First-principles data

Q: What does HSE06 on r²SCAN geometries give for an O atom (bonded to 1 In, 1 Ga and 1 Zn; 3.88 Å from the defect) at an O vacancy holding one H (charge +1; as H on metal; the missing O was bonded to 1 In, 1 Ga and 1 Zn; nearest metals Zn at 1.8 Å, In at 2.0 Å, Ga at 2.8 Å, Zn at 3.0 Å and Zn at 3.3 Å) in amorphous InGaZnO4 of low density (5.24 g/cm³) (remark: such values missed their lab check; a learned potential made the glass; the structure isn't a minimum in HSE06)?
A: The quadrupole coupling C_Q of ¹⁷O is 5.01 MHz.

Task: estimate the r²SCAN result for an O atom (bonded to 3 In and 1 Zn; 3.94 Å from the defect) at interstitial H (charge -1; as H on metal; nearest metals In at 1.8 Å, Zn at 1.9 Å, Zn at 1.9 Å, Zn at 2.3 Å and Ga at 3.2 Å) in amorphous In-Ga-Zn-O (In:Ga:Zn = 2:1:1) (remark: such values missed their lab check; a learned potential made the glass; usually not the lowest form at this charge).
Answer: quadrupole coupling C_Q of ¹⁷O -1.24 MHz and field-gradient asymmetry η 0.47